Calculations on S [P3121] with PBE yield a C33 of 90.90 GPa, a C44 of 0.71 GPa and a Poisson's ratio (Voigt–Reuss–Hill average) of 0.253. Experiment gives S (amorphous, glassy) a Poisson's ratio of 0.379 (273 K). With PBEsol, we obtain for MgZnSi2O6 [R3] a min. optical phonon freq. at Γ (imag. as negative) of 150.1 cm^-1.